DFT results

Zr5Sb3Se in P63/mcm (r2SCAN structure) was studied in LAK, where its Sharvin conductance per unit area through the (0001) plane equals 0.433 ×10¹⁵ S/m², its Sharvin conductance per unit area through the (10-10) plane equals 0.301 ×10¹⁵ S/m², its Sharvin conductance per unit area through the (11-20) plane equals 0.304 ×10¹⁵ S/m² and its Sharvin conductance per unit area through the (10-11) plane equals 0.401 ×10¹⁵ S/m².

the SiCl4/monoclinic ZrO2(001) adsorption system, bare surface (coverage 0.93 per nm², intact) was studied in r2SCAN+rVV10 in VASP (remark: not checked against measurements; the surface is metastable, as it has a lower form; at best metastable, as a reacted form is lower in r2SCAN+rVV10), where its E_slab+ads − E_slab − E_ads,free equals -1.75 eV.

Within optB88-vdW//rev-vdW-DF2, the loss of one I atom from adsorbed AlHI2 to the Al/Ir-terminated IrAl(110) surface, leaving AlHI* and I* (remark: the same calculation in rev-vdW-DF2 missed its lab check; the barrier may be too low, as DFT didn't follow the whole path) is found to have a saddle-point energy with respect to the gaseous reactant of -2.94 eV.

initially unpassivated ruthenium (0001) surface with sulfur adsorbed to an areal density of 5.3 atoms/nm² (0.76 nm² cell) was studied in r2SCAN+rVV10 (remark: this method missed its lab check on level shifts), where its work function Φ equals 5.47 eV and its work function shift with respect to the unmodified surface equals 0.39 eV.

Within r2SCAN-D4//ωB97X-D3(BJ), the gas-phase DEA reaction ZrF2Cl + e⁻ → ZrF2 + Cl⁻ (remark: not checked against measurements; a ground state's spin is unsure) is found to have a reaction threshold energy from thermochemistry at 0 K of 1.81 eV.

Within PBEsol, wurtzite GaN with 8.33% of the anions replaced by As (stress-free, Ga48N44As4 cell) (remark: not checked against measurements) is found to have a lattice parameter a of 3.247 Å and a lattice parameter c of 5.290 Å.

The reaction Ru(tmm)(CO)3 → Ru(tmm)(CO)2* + CO (Ru(tmm)(CO)3 = tricarbonyl(trimethylenemethane)ruthenium) at a full inhibitor layer of benzotriazole (bound by benzotriazole + OH* → C6H4N3* + H2O; 2.1 per nm²) on amorphous SiO2 surface bearing 4.1 OH groups per nm² (1.45 nm² cell, gas at 10 Pa) was studied in transition-state theory on ωB97M-V//r2SCAN+rVV10 (remark: not checked against measurements; an unconfirmed saddle; one patch of a glass that a learned potential made; the slab has a lower form; with estimated vibrations), where its base-10 logarithm of the unimolecular rate constant from the adsorbed state in s⁻¹ at 250 °C equals -7.1.

An O atom (bonded to 2 Ga and 1 Zn; 3.25 Å from the defect) at an O vacancy (charge 0; the missing O was bonded to 3 Ga; nearest metals Ga at 1.4 Å, Ga at 1.7 Å, Ga at 2.1 Å, Ga at 3.5 Å and Ga at 3.5 Å) in amorphous In-Ga-Zn oxide (In:Ga:Zn = 1:3:2) was studied in r²SCAN (remark: such values missed their lab check; a learned potential made the glass), where its C_Q(¹⁷O) equals 6.06 MHz and its quadrupole asymmetry parameter η equals 0.66.

polar orthorhombic (space group No. 29) HfO2 co-substituted with Al (3.12% of cation sites) and Gd (3.12% of cation sites) plus compensating O-site vacancies (1.56% of O sites) (stress-free, one quasi-random Hf30AlGdO63 cell, single domain, axis 1 the long one and 3 along the polarization as counted from fluorite) was studied in PBEsol (remark: not checked against measurements), where its elastic tensor component C11 equals 343 GPa, its elastic tensor component C22 equals 380 GPa, its elastic tensor component C33 equals 378 GPa, its elastic tensor component C23 equals 127 GPa, its elastic tensor component C13 equals 105 GPa and its elastic tensor component C12 equals 136 GPa.

Within r2SCAN + T-matrix and Boltzmann transport, Cr on In's site in ZnInGaO4 in R3m (ordered model, neutral, 3 unpaired electrons, 1e20 defects/cm³, averaged over directions) (remark: this method missed its lab check; leaves out scattering by the defect's spin or reorientation; the real, disordered material conducts heat much less well) is found to have a 200 K lattice thermal conductivity of 39.5 W/m-K, a 400 K lattice thermal conductivity of 16.4 W/m-K and a 600 K lattice thermal conductivity of 10.5 W/m-K.

gaseous SiMe(OEt)3 (name: triethoxy(methyl)silane) was studied in ωB97X-D3(BJ), where its largest ∠O–Si–O equals 112 degrees.

A Si atom (bonded to 4 O at 1.60 to 1.63 Å; 2.4 Å into the amorphous SiO2 from the interface) in a stack of nitrided SiO2 layer on (110)-oriented Si was studied in HSE06 (remark: one small model of the interface), where its IAO partial charge on Si in the ground state equals 1.83 e.

the splitting of SiHN(CH3)2* into N(CH3)2* and SiH* on the CoSi2(111) surface with silicon as the outermost layer was studied in optB88-vdW//rev-vdW-DF2 (remark: not checked against measurements), where its energy of reaction with all species adsorbed separately equals 0.15 eV.

the gas-phase dissociation PhNHMe → C7H8N (SMILES C[N]c1ccccc1) + H (parent molecule: N-methylaniline) was studied in PBE0-D3(BJ)//ωB97X-D3(BJ) (remark: not checked against measurements), where its energy required to break the bond at T = 0 K equals 3.65 eV.

Within transition-state theory on HSE06-D3(BJ)//r2SCAN+rVV10, the etch step (*Si)2SiCl2 + HCl(g) → (*Si)SiCl3 + *SiH (HCl breaking the Si-Si back bond; once the site has reacted with 1 HCl) on Si(111) with every top Si atom bearing a single H (1.15 nm² cell) (remark: r2SCAN+rVV10 missed its lab check on barriers) is found to have a log10 r (r in s⁻¹ per free site) from the gas phase at 1 Torr, 25 °C of -24.3, a log10 r (r in s⁻¹ per free site) from the gas phase at 1 Torr, 250 °C of -12.7, a log10 r (r in s⁻¹ per free site) from the gas phase at 1 Torr, 600 °C of -6.3, a log10(k/s⁻¹) from the adsorbed state at 25 °C of -18.8 and a log10(k/s⁻¹) from the adsorbed state at 250 °C of -5.7.

Within a collision-limit estimate on PBE0-D3(BJ), the gas-phase reaction [Rh(CO)4]2 → 2 Rh(CO)4 (remark: not checked against measurements; the dimer is a loose pair) is found to have a log10 of an upper bound on the high-pressure rate constant in s⁻¹ at 200 °C of 2.6, a log10 of an upper bound on the high-pressure rate constant in s⁻¹ at 300 °C of 5.7 and a log10 of an upper bound on the high-pressure rate constant in s⁻¹ at 400 °C of 7.9.

Within B2GP-PLYP-D3(BJ)//ωB97X-D3(BJ), the gas-phase dissociation SnMeBr2 → SnMeBr + Br (remark: not checked against measurements) is found to have an energy required to break the bond at T = 0 K of 1.97 eV.

gaseous SnH3F was studied in PBE0-D3(BJ), where its molecular dipole moment equals 2.75 D, its HOMO eigenvalue equals -9.40 eV, its calculated frontier orbital energy gap equals 8.45 eV, its zero-point correction equals 57.5 kJ mol⁻¹, its standard molar entropy at 298 K equals 265 J/(mol K) and its harmonic wavenumber of the strongest infrared band equals 1971 cm⁻¹.

Within r2SCAN+rVV10, Hf0.5Zr0.5O2 (Pca2₁) doped with Sn at 6.25% of the cation sublattice (stress-free, one quasi-random Hf15Zr15Sn2O64 cell, lowest unconstrained path found for polarization reversal in 32 formula units) is found to have a transition-state cell volume normalised by the number of cation sites of 33.20 Å³ and a calculated band-gap energy (at the transition state) of 4.39 eV.

Within ωB97M-V//ωB97X-D3(BJ), the Cl⁻ + GeCl2I dissociation channel of isolated GeCl3I⁻ (remark: not checked against measurements) is found to have a ΔE of dissociation at 0 K of 2.35 eV.

Within ωB97M(2)//PBE0-D3(BJ), the gas-phase reaction GeCl3(dmp) → GeCl3 + dmp (dmp: 3-dimethylaminopropyl) (remark: not checked against measurements) is found to have a bond dissociation enthalpy at 298 K of 344.6 kJ mol⁻¹.

Within LAK on r2SCAN geometries, a Zn atom (bonded to 4 O; 3.42 Å from the defect) at an O vacancy holding one H (charge +1; as H on metal; the missing O was bonded to 1 In, 1 Ga and 1 Zn; nearest metals Ga at 1.7 Å, Zn at 1.9 Å, In at 2.9 Å, Zn at 3.5 Å and Ga at 3.5 Å) in amorphous In-Ga-Zn-O (In:Ga:Zn = 1:2:1) (remark: such values missed their lab check; a learned potential made the glass; includes a lasting rearrangement of the glass) is found to have a nuclear quadrupole coupling constant C_Q of ⁶⁷Zn of 19.1 MHz.

Within PBE0-D3(BJ)//ωB97X-D3(BJ), the complex formed between MoOCl3 and SiH3 prior to the gas-phase abstraction yielding MoOCl2 and SiH3Cl (triplet) (remark: not checked against measurements) is found to have a relative enthalpy at 298 K (vs. separated reactants) of -15.3 kJ mol⁻¹.

an isolated pair of neutral V and Pt atoms (lowest electronic state found, relative to the separate atoms) was studied in scalar-relativistic CCSD(T) (remark: not checked against measurements), where its V(r = 0.35 Å) equals 6662.9 eV, its V(r = 0.4 Å) equals 4542.9 eV, its V(r = 0.45 Å) equals 3184.0 eV, its V(r = 0.5 Å) equals 2296.9 eV, its V(r = 0.6 Å) equals 1263.5 eV and its V(r = 0.7 Å) equals 706.6 eV.

the dissociation of Al(N(CH3)2)3I* into Al(N(CH3)2)2I* and N(CH3)2* on Al-terminated Al3Ta(110) was studied in optB88-vdW//rev-vdW-DF2 (remark: the same calculation in rev-vdW-DF2 missed its lab check; the barrier may be too low, as DFT didn't follow the whole path), where its Ea from the adsorbed reactant equals 0.29 eV.

A C atom (bonded to 2 O and C, and to Ru of the surface) of intact adsorbed acetic acid on bare RuAl(110) surface (coverage 1.00 per nm²) was studied in r2SCAN ΔSCF on r2SCAN+rVV10 geometries (remark: not checked against measurements), where its ΔBE(C 1s) vs. C bonded to 2 O and C in AcOH(g) after adding Φ of the adsorbate-free surface equals -3.68 eV, its ΔBE_initial(C 1s) vs C bonded to 2 O and C in gas-phase AcOH (adsorbate-free surface WF added) equals 0.60 eV and its final-state part of ΔBE(C 1s) vs. C bonded to 2 O and C in AcOH(g) (work function Φ of the adsorbate-free surface added) equals -4.28 eV.

Within r2SCAN with spin–orbit coupling, cubic Ru3ScC in #221 (remark: not checked against measurements) is found to have a Drude plasma frequency squared, (ħω_p,D)² of 18.5 eV².

Within r2SCAN+rVV10//rev-vdW-DF2, the reaction Ti(N(CH3)2)(Cp)* → Ti(Cp)* + N(CH3)2* on Si-terminated C54-TiSi2(111) (remark: this method puts whole depositions too far uphill) is found to have an energy of reaction with all species adsorbed separately of -0.52 eV.

Within PBE0-D3(BJ)//ωB97X-D3(BJ), gaseous C3F3 (name: trifluoropropargyl radical) (remark: not checked against measurements) is found to have a vertical ionisation energy (VIE) of 9.31 eV, an electron affinity (vertical) of 0.99 eV and a vertical detachment energy of the anion of 2.82 eV.

Within HSE06 on r2SCAN geometries, an O atom (bonded to 3 Ga; to 1 In and 3 Ga without the defect; 2.81 Å from the defect) at an O vacancy holding one H (charge -1; as H on metal; the missing O was bonded to 1 In and 2 Ga; nearest metals Ga at 1.7 Å, In at 1.8 Å, Ga at 2.3 Å, Ga at 3.2 Å and Ga at 3.3 Å) in amorphous In-Ga-Zn oxide (In:Ga:Zn = 1:4:1) (remark: such values missed their lab check; a learned potential made the glass; metals trap two of the electrons, and in HSE06 such forms are almost never as stable as charge +1; the sign means little, as η is near 1) is found to have a C_Q(¹⁷O) of -3.01 MHz.

Within r2SCAN+rVV10 on rescaled rev-vdW-DF2 geometries, O_Sc in ScSi(010) (Sc-terminated, top-plane site) (axes c < a < b, O relaxes off the site) (remark: the same calculation in rev-vdW-DF2 missed its lab check on pure metals; run without spin, though it may be magnetic; metastable, as the impurity lies lower away from the site) is found to have an O-for-Sc substitutional energy with μ(O) = E(H2O, gas) − E(H2, gas) and μ(Sc) = E(solid Sc) per atom of 1.27 eV and an energy of the impurity at this site relative to the same kind of site 4.8 Å deep (negative means more stable here) of -1.06 eV.

Within rev-vdW-DF2//r2SCAN+rVV10, MoO2Cl2 adsorbed on a full inhibitor layer of isopropanol (bound by iPrOH → C3H7O* + ½ H2; 3.9 per nm²), less one molecule per cell, on clean Mo(110) (1.54 nm² cell) (remark: not checked against measurements; the inhibitors move aside, over an unknown barrier) is found to have an adsorption energy for molecular (undissociated) adsorption, negative if favorable of -4.03 eV.